Computed values

Pb$_{2}$Si (space group Imm2, #44), at 4 GPa / PET-MAD-S 1.6 (machine-learned potential) / mean atomic volume 31.1 Å3/atom
MoW$_{2}$Si$_{6}$ (space group C222, #21), (001) biaxial strain, ε = +0.8% / PET-MAD-S 1.6 (machine-learned potential) / mean atomic volume 13.4 Å3/atom
SnGe$_{2}$SiO$_{8}$ (space group Cmm2, #35) / rigid-ion Morse (force field) / mean atomic volume 9.7 Å3/atom
Ni$_{2}$CoCu (space group R-3m, #166) / PET-OMat-S (machine-learned potential) / mean atomic volume 11.0 Å3/atom
WTiLi$_{2}$O$_{6}$ (space group R3, #146), [0001] axis strained uniaxially by +2.4% / DFT-PBE / mean atomic volume 10.5 Å3/atom
InAl3B2N6 (space group P3m1) / PET-MAD-S 1.6 (machine-learned potential) / mean atomic volume 9.8 Å3/atom
half-Heusler PtHfGe (space group F-43m, #216) / PET-MAD-S 1.6+D3(BJ) (machine-learned potential) / mean atomic volume 18.9 Å3/atom
ErCr7O12 (space group Im-3) / PBE+U / mean atomic volume 10.4 Å3/atom